Calculated properties

| Compound | Functional | Remark | Upper-bound log10 k(p→∞) at 200 °C, with k in s⁻¹ | Upper-bound log10 k(p→∞) at 300 °C, with k in s⁻¹ | Upper-bound log10 k(p→∞) at 400 °C, with k in s⁻¹ |
|---|---|---|---|---|---|
| the gas-phase reaction YI2 → YI + I | a collision-limit estimate on r2SCAN-D4//PBE0-D3(BJ) | not checked against measurements | -24.6 | -17.7 | -12.9 |